Computed values

crystal & space group & theory & remark & d ln M/d ln V & bulk modulus [GPa] \\
\hline
AlAu$_4$Mn & No. 12 & DFT (r2SCAN) & - & 0.33 & 137 \\
GaTi$_3$ & No. 59 & DFT (r2SCAN) & - & 11.7 & 120 \\
AuNi$_3$Pt$_2$ & No. 123 & DFT (r2SCAN) & - & 1.49 & 205 \\
BiSc$_2$Te & No. 160 & r2SCAN+rVV10 & - & 1.78 & 64.5 \\
CoNi15 & P4/mmm & DFT (r2SCAN) & - & 0.56 & 218 \\
Ti$_3$Zn$_5$ & No. 65 & DFT (r2SCAN) & - & 1.31 & 108 \\
AsAuMnO & No. 129 & DFT (r2SCAN) & - & 0.30 & 63.5 \\
AlIrSc$_4$ & No. 216 & DFT (r2SCAN) & - & 3.26 & 86.1 \\
Co$_2$PtV$_2$ & No. 127 & DFT (r2SCAN) & - & 6.20 & 235 \\
BCo$_6$Nb$_2$ & No. 225 & DFT (r2SCAN) & - & 6.37 & 216 \\
Sc$_7$Zr & No. 25 & DFT (r2SCAN) & - & -0.07 & 60.9 \\
Ba$_2$IrNdO$_6$ & No. 225 & DFT (r2SCAN) & 4f moments left out & 0.08 & 145 \\
CoCu$_3$Y$_4$ & No. 25 & DFT (r2SCAN) & - & 2.05 & 68.2 \\
GeMnO$_6$Pt & No. 163 & r2SCAN+U & - & 2.72 & 170 \\
Sc6PdSb2 & P-62m & DFT (r2SCAN) & - & 0.69 & 78.4 \\
CoPd & No. 166 & DFT (r2SCAN) & - & 0.19 & 193 \\